Computed values

Q: What does vdW-DF-cx give for YNiPt4 [Cmmm] (remark: doubtful: it includes the strain energy of another functional's geometry)?
A: The excess enthalpy over a mechanical mixture of P6/mmm YNi5 and P6/mmm YPt5 is -61.90 meV atom⁻¹.